Simulation summary

transition-state theory on ωB97M-V//r²SCAN+rVV10 run on amorphous SiO2 with 4.1 OH/nm², reaction [C4H11O2Si]* + Ru(tmm)(CO)3 → [C4H11O2Si]Ru(tmm)(CO)2* + CO (Ru(tmm)(CO)3 = tricarbonyl(trimethylenemethane)ruthenium) at a full inhibitor layer of butyltrihydroxysilane (bound by Si(nBu)(OH)3 + H* → SiC4H11O2* + H2O; 2.8 per nm²), less one molecule per cell,, in-plane cell area 1.45 nm², pressure of the gas 10 Pa (remark: not checked against measurements; from a constrained structure, not a true saddle; one patch of a glass that a learned potential made; the slab has a lower form; with estimated vibrations) finished: base-10 logarithm of the unimolecular rate constant from the adsorbed state in s⁻¹ at 250 °C = -5.4
r2SCAN meta-GGA run on C in Fd-3m, interstitial B, charge +1 finished: minimum boron–carbon separation r_min = 1.32 Å, radial force constant of the shortest B–C pair = 58.0 eV/Å², 2nd to 3rd shortest B–C interatomic distance = 1.46 Å, radial force constant kr between B and each of the 2nd to 3rd closest neighbouring C atoms = 30.2 eV/Å²